formula	case	method	remark	⁶⁷Zn Fermi contact parameter a [MHz]	⁶⁷Zn anisotropic hyperfine constant b (A∥ = a + 2b) [MHz]
zinc oxide	(Cu_{Zn}–Li_{Zn}) defect complex, charge 0, spin 1, about Cs symmetry, nucleus: Zn with 4 O at 1.96 to 2.01 Å, 3.3 Å from the atom with the most spin, mean of 2 alike	r²SCAN on HSE06 geometries	the isotropic part lacks core polarization	-3.48	-0.37